Simulation summary

Q: What does r2SCAN on r2SCAN+rVV10 geometries give for an N atom (bonded to H and 2 C, and to Si of the surface) of intact adsorbed HNMe2 on α-cristobalite SiO2(101) with 4.9 F per nm² (coverage 0.61 per nm²)?
A: The ground-state Bader charge of N is -1.24 e, the q_Bader(N) with the core hole (hole charge included) is -1.23 e and the Bader electron gain ΔN of the adsorbate in response to core ionization (overestimates the transferred charge) is 0.12.

Task: estimate the r2SCAN+rVV10 result for the band of the Si-H stretch of SiH bonded to three Si (one mode per cell) at the reacting site after the step Si2H5* → SiH* + SiH4(g) (at two bonded surface atoms (Si-Si2H5 and Si-H)) on otherwise H-covered Si(110) (1.3 nm² cell) (remark: not checked against measurements; this method's intensities are noisy on Si and Ge, and weak ones by twofold or more; the product may have lower forms).
Answer: out-of-plane IR intensity per cell 6.0 km/mol

Q: What does r2SCAN + Landauer transport give for the [1-100] symmetric tilt grain boundary with boundary plane (11-21) in hcp Os (remark: this method missed its lab check)?
A: The Sharvin-corrected specific resistance is 0.559 fΩ m², the average reflection probability R is 41.5 % and the conductance per area from the Landauer formula is 0.7417 ×10¹⁵ S/m².

Q: What does r2SCAN+rVV10 give for Pca2_1 HfO₂:Ta with 12.5% Ta and 3.12% charge-compensating vacancies, both on the cation sublattice (σ = 0, Hf₂₇Ta₄O₆₄ SQS (one configuration), monodomain, direction 1 = longest axis, direction 3 = +P defined from the fluorite structure) (remark: not checked against measurements)?
A: The piezoelectric coefficient e33 is -1.58 C/m2, the piezoelectric coefficient e31 is -1.98 C/m2, the piezoelectric coefficient e32 is -1.87 C/m2, the piezoelectric coefficient e15 is -0.21 C/m2 and the piezoelectric coefficient e24 is 0.48 C/m2.

Task: estimate the HSE06 + Boltzmann transport with a constant relaxation time result for Ba₂Mg₃Si₄ (C2/m, no. 12) (r2SCAN-optimized geometry with lattice parameters b < a < c) (remark: the same calculation in r2SCAN missed its lab check on Hall coefficients for a constant mean free path; a component's sign depends on the scattering that is assumed).
Answer: ordinary ⟨R_H⟩ (295 K, B → 0, orientation average) 52.7 ×10⁻¹⁰ m³/C

Task: estimate the PBEsol (partly with r2SCAN force constants) + T-matrix and Boltzmann transport result for Pt at the Ga position (Pt_Ga) in alpha-GaN (neutral charge state, spin moment 3 μ_B, orientationally averaged) (remark: the same calculation in r2SCAN missed its lab check; leaves out scattering by the defect's spin or reorientation).
Answer: lattice thermal conductivity at 300 K for a defect concentration of 1 × 10¹⁷ cm⁻³ 222 W/mK, k_L (300 K, defect conc. 1e18 cm⁻³) 211 W/mK, phonon contribution to the thermal conductivity at 300 K with 1 × 10¹⁹ defects per cm³ 173 W/mK, phononic thermal conductivity at 300 K with 1 × 10²⁰ defects per cubic centimeter 89.0 W/mK and 300 K lattice thermal conductivity at a defect density of 1E21 cm-3 26.7 W/mK

Task: estimate the HSE06 result for threefold-coordinated Si atom bonded to two Si and one O, close to the HfO₂/Si(001) interface (0.4 Å into the Si from interface 1, the upper (001) face of Si against HfO2, total charge 0, reaction: Si• + HF → Si-F + H) (remark: one path at one site in one model; the released atom ends up bonded, not free; an end point may not be fully relaxed; the path dips below its start; the reactants have a lower arrangement; not checked against measurements).
Answer: energy of the initial state with respect to the neutral dangling bond plus free HF 0.14 eV

Q: What does r2SCAN on PBEsol geometries give for randomly placed Si atoms on W sites in WSi2 (I4/mmm) (12.2 per 100 lattice sites, or 37% of the W sites) (remark: the lattice partly rebuilt itself on relaxing)?
A: The approximate percentage of the projected density of states at E_F on W atoms is 54 % and the approximate percentage of the projected density of states at E_F on Si atoms is 46 %.

Task: estimate the r2SCAN result for an In atom (bonded to 5 O; to 4 O without the defect; 3.88 Å from the defect) at interstitial H (charge -1; as a hydroxyl; nearest metals Zn at 2.3 Å, In at 2.6 Å, Zn at 2.9 Å, In at 2.9 Å and Ga at 2.9 Å) in a-InGaZnO₄ at a low density of 5.53 g/cm³ (remark: not checked against measurements; a learned potential made the glass; metals trap two of the electrons, and in HSE06 such forms are almost never as stable as charge +1; without the cell's charged background, about 0.2 eV higher per unit of positive charge; with the core hole its sign may differ).
Answer: initial-state ΔBE(In 1s) vs. the In mean in the defect-free film -0.11 eV and In 1s BE shift (initial state only, same atom, defective minus pristine) -0.28 eV

Q: What does RPBE//rev-vdW-DF2 give for the reaction CH2CNC* → CH2C* + CN* on Ni(111) (remark: not checked against measurements)?
A: The reaction energy with each species adsorbed separately is -0.59 eV.

Q: What does LDA give for t-ZrO₂ (space group P42/nmc) co-doped with 12.5% Y and 6.25% Ti on cation sites plus 3.12% compensating V_O per O site (σ = 0, single SQS configuration, Zr₂₆Y₄Ti₂O₆₂) (remark: the same calculation in r2SCAN+rVV10 missed its lab check; the cell is held, and may deform if free)?
A: The average low-frequency dielectric constant at constant strain is 31.7, the lowest principal static κ at fixed strain is 27.8, the middle eigenvalue of the static dielectric tensor at fixed strain is 32.6 and the greatest principal value of the static relative permittivity tensor at zero strain change is 34.8.

Q: What does scalar-relativistic CCSD(T) give for a single gas-phase pair of neutral Li and Mo atoms (lowest potential curve found, separated-atom asymptote set to zero) (remark: not checked against measurements)?
A: The interaction energy at a separation of 0.1 Å is 8638.4 eV, the interaction energy at a separation of 0.125 Å is 5963.3 eV, the interaction energy at a separation of 0.15 Å is 4313.5 eV, the interaction energy at a separation of 0.2 Å is 2514.8 eV, the interaction energy at a separation of 0.25 Å is 1632.7 eV and the interaction energy at a separation of 0.3 Å is 1124.9 eV.

Task: estimate the optB88-vdW on rev-vdW-DF2 geometries result for an ordered monolayer of the carboxylic acid C13H10O2 (R-COOH → RCOO* + ½ H2, R = biphenyl-4-yl) on (110) face of bare tungsten (remark: this kind of calculation missed its lab check; at one density or more, a carboxylate has bent over, and binds through its carbon too).
Answer: SAM packing density with the lowest energy per adsorbate (3.54 vs 4.04 vs 4.72) 4.72 molecules/nm²

Q: What does HSE06 on r2SCAN+rVV10 geometries give for Sn-doped monoclinic Hf₀.₅Zr₀.₅O₂ (P21/c) with 6.25% of cation sites substituted (in-plane lattice fixed to the polar phase's (001) plane at -2% biaxial strain, most stable orientation of this phase, one Hf₁₅Zr₁₅Sn₂O₆₄ special quasirandom structure) (remark: not checked against measurements)?
A: The calculated bandgap (counting any defect levels) is 5.38 eV.

Q: What does r2SCAN+rVV10 give for polar orthorhombic (Pca21) Hf₀.₅Zr₀.₅O₂ with Y on 6.25% of the cation sites and compensating vacancies on 1.56% of the O sites (in-plane lattice fixed to the polar phase's (001) plane at +2% biaxial strain, most stable orientation of this phase, one Hf₁₅Zr₁₅Y₂O₆₃ special quasirandom structure) (remark: not checked against measurements)?
A: The smallest pseudocubic lattice constant is 4.997 Å, the intermediate pseudocubic lattice constant is 5.156 Å and the max(a_pc, b_pc, c_pc) is 5.368 Å.

Q: What does transition-state theory on optB88-vdW//r2SCAN+rVV10 give for tricarbonyl(trimethylenemethane)ruthenium adsorbed on a full inhibitor layer of aniline (bound by aniline + OH* → C6H6N* + H2O; 4.2 per nm²) on amorphous HfO2 with 6.7 OH per nm² (1.19 nm² cell, gas at 10 Pa) (remark: not checked against measurements; one patch of a glass that a learned potential made; with estimated vibrations)?
A: The log10 of the fractional coverage of physisorbed or chemisorbed intact molecules in equilibrium with the gas at 250 °C, not counting reactions is -8.4.

Q: What does r2SCAN give for Pb at the Zr position (Pb_Zr) in monoclinic ZrO₂ (P2₁/c, no. 14) (charge -2, atom: Pb with 7 O at 2.26 to 2.56 Å, part of the defect)?
A: The ground-state Bader charge of Pb is 1.44 e.

Task: estimate the optB88-vdW//rev-vdW-DF2 result for dmap adsorbed on Ni/Si-terminated NiSi(111) precovered with 10.4 O per nm² (1.16 nm² cell, dmap: 1-dimethylamino-2-propoxide) (remark: the same calculation in rev-vdW-DF2 missed its lab check on clean surfaces; the surface itself rearranges; the layer rearranges into a lower form than its reference; the layer has a lower arrangement that the search missed; the search may have missed a lower arrangement of the layer; may include a further rebuilding of the surface).
Answer: formation energy referenced to gas-phase CH₄, H₂O, NH₃ and H₂ 1.74 eV and weakening of adsorption relative to the clean surface (positive if weaker) -0.48 eV

Task: estimate the DLPNO-CCSD(T)/CBS//B3LYP-D4 plus ωB97M-V/SMD solvation result for HF-mediated Si–Sn bond scission in the SiGeSn model cluster SiF₃-SnH₃ in water (1 M etchant, 3 more waters treated explicitly, associative channel) (remark: this method missed its lab check).
Answer: Gibbs free energy of activation ΔG‡ at 25 °C for the greatest climb from the reactants or any previously reached minimum 64.0 kJ mol⁻¹ and log10 of the reaction rate per bond in 1/s from the Eyring equation at 25 °C with 1 M etchant 1.6

Task: estimate the r2SCAN + Landauer transport result for the body-centred cubic Mo(110) / melt-quenched TaN / body-centred cubic Mo(110) structure with a TaN thickness near 20 Å (mean value from 3 small supercells, layers from the bottom up, close-packed rows in parallel) (remark: this method missed its lab check on sharp joins of pure metals; a learned potential made the glass).
Answer: Sharvin-corrected specific resistance 8.01 fΩ m²

Q: What does r2SCAN-D4//ωB97X-D3(BJ) give for the gas-phase dissociation GeMe3(OtBu) → GeMe2(OtBu) + CH3 (remark: not checked against measurements)?
A: The bond dissociation energy at 0 K is 3.07 eV.

Q: What does r2SCAN+rVV10 + harmonic transition-state theory on rescaled rev-vdW-DF2 geometries and vibrations give for hydrogen in-diffusion at the stepped Ir(211) surface (1.4 H atoms per nm², from the lowest-energy site up to 2.15 Å below the surface to the lowest-energy site 2.15–4.3 Å below it, without tunneling)?
A: The log10 k (k in s⁻¹) at 200 °C is 6.3, the log10 k (k in s⁻¹) at 300 °C is 7.5 and the log10 k (k in s⁻¹) at 400 °C is 8.3.

Task: estimate the LC-ωPBE-D3(BJ)/SMD//B3LYP-D4 result for the reaction between Si(OH)₂(CH₃)(NHSiH₃) and H₃PO₄ in aqueous solution giving Si(OH)₂(CH₃)(OP(O)(OH)₂) and SiH₃(NH₂) (undissociated solutes at 1 mol L⁻¹ in pure water, no explicit solvent molecules) (remark: checked against only a few measurements).
Answer: change in Gibbs energy on reaction at 25 °C -35.6 kJ mol⁻¹

Q: What does r2SCAN give for an O atom (bonded to 2 Ga and 1 Zn; 2.78 Å from the defect) at interstitial H (charge +1; as a hydroxyl; nearest metals Zn at 2.3 Å, Ga at 2.4 Å, Zn at 2.6 Å, Zn at 2.8 Å and Ga at 3.1 Å) in amorphous oxide of Ga and Zn in the atomic ratio 2:1 (remark: such values missed their lab check; a learned potential made the glass)?
A: The NQCC C_Q for ¹⁷O is 5.16 MHz and the asymmetry η_Q of the quadrupole coupling tensor is 0.80.